Formula	Symmetry	Functional	Result
Ba$_{2}$Co$_{2}$As$_{2}$N	P$\bar{1}$, #2	r2SCAN	elastic stiffness C45 0.3 GPa; elastic stiffness C46 3.5 GPa; elastic stiffness C56 -6.3 GPa
Ca$_{2}$CoRu$_{3}$B$_{4}$	P$\bar{4}$m2, #115	r2SCAN	n(Co 3d) per atom summed over filled states 7.9; band center ε_3d − E$_{F}$ of occupied Co states -1.84 eV; n(Ru 4d) per atom summed over filled states 7.4; band center ε_4d − E$_{F}$ of occupied Ru states -3.03 eV; n(B 2p) per atom summed over filled states 2.4; band center ε_2p − E$_{F}$ of occupied B states -3.48 eV
TmVO4	I41/amd	r2SCAN	ΔE(VB1–VB2) 0.09 eV
Ti$_{2}$VPt	P4$_{2}$/mmc, #131	r2SCAN	elastic stiffness C11 295 GPa; elastic stiffness C12 93.3 GPa; elastic stiffness C13 93.5 GPa; elastic stiffness C33 314 GPa; elastic stiffness C44 75.2 GPa; elastic stiffness C66 75.7 GPa